a Si dangling bond (backed by three O) near the interface of SiO2 on Si(001) (model 2) (2.6 Å into the amorphous SiO2 from interface 1, total charge +1, reaction: Si-H + H on an anion → bare Si + H2) was studied in HSE (remark: one path at one site in one model; the reactants have a lower arrangement; this method missed its lab check), where its energy of the initial state relative to the neutral dangling bond alone, H2 in the gas and a hole at the valence edge of Si equals -0.95 eV.